{"formula": "In4As3Sb", "sg": "R3m", "xc": "r²SCAN", "enthalpy of formation [eV per atom]": -0.33}
{"formula": "AgBr6Cs2P", "sg": "Fm-3m, No. 225", "xc": "GGA-PBEsol", "enthalpy of formation [eV per atom]": -1.08}